crystal; space group; theory; spectral reflectance R(λ) at 450 nm [%]; spectral reflectance R(λ) at 550 nm [%]; spectral reflectance R(λ) at 633 nm [%]; spectral reflectance R(λ) at 650 nm [%]
Hf3TiPt4; Pm; DFT (r2SCAN); 44; 50; 51; 51
Mn3CrTe4; #164; DFT (r2SCAN); 39; 37; 37; 37
Hf2InN; R-3m; DFT (r2SCAN); 52; 56; 56; 56
Mo2RhPt6; C2/m; DFT (r2SCAN); 70; 71; 71; 71
Ba3Pd4Sb4; #12; r2SCAN+rVV10; 31; 41; 42; 43
ScZrSe2; #44; DFT (r2SCAN); 32; 39; 42; 42
LaMg2Pd; Cmcm; DFT (r2SCAN); 58; 63; 64; 64
Sc2Ti3Si4; #14; DFT (r2SCAN); 44; 47; 47; 48
Pd3Ga2; R-3m; DFT (r2SCAN); 42; 57; 65; 66
ScTi2NiIr2Al3; Amm2; DFT (r2SCAN); 51; 53; 56; 57
Nb4Ru4Ir5; #87; DFT (r2SCAN); 63; 63; 63; 64
CsPdTe; #12; r2SCAN+rVV10; 22; 15; 25; 27
Ba2Au4Ga3Ge; P-4m2; DFT (r2SCAN); 62; 66; 64; 63
Eu2O2(SO4) (europium oxysulfate); #15; DFT (r2SCAN); 8; 10; 10; 11
NbVRh; #74; DFT (r2SCAN); 60; 62; 62; 62
CeHf3N4; #166; DFT (r2SCAN); 54; 67; 73; 73
Sc6NiZn5; #65; DFT (r2SCAN); 45; 45; 46; 46
ScIrPdGa; #119; DFT (r2SCAN); 47; 47; 56; 58
Sr2RuPt3Ge4; #115; DFT (r2SCAN); 47; 60; 60; 60
Sr2Au3Ga; Fmmm; DFT (r2SCAN); 56; 55; 56; 56
Ba2Ni2Au; #71; DFT (r2SCAN); 51; 51; 50; 50
MgNi2Zn; #123; DFT (r2SCAN); 39; 56; 63; 64
CaAlC; R-3m; r2SCAN+rVV10; 23; 21; 22; 22
Rh5PtZn6; Cmmm; DFT (r2SCAN); 52; 51; 50; 50
CaIn2; Imma; DFT (r2SCAN); 66; 61; 60; 59
HfTiN2; #141; DFT (r2SCAN); 32; 71; 88; 89
BaRhCu; P-6m2; DFT (r2SCAN); 46; 45; 48; 49
Sc2PtGa3; #69; DFT (r2SCAN); 49; 53; 54; 54
Hf2Ni3Ag; #99; DFT (r2SCAN); 47; 41; 41; 41
ScPdSi2; #63; DFT (r2SCAN); 49; 49; 52; 53
Y6C2O3N; #12; DFT (r2SCAN); 22; 23; 21; 21
Sr5Pt2In; #140; DFT (r2SCAN); 49; 52; 52; 52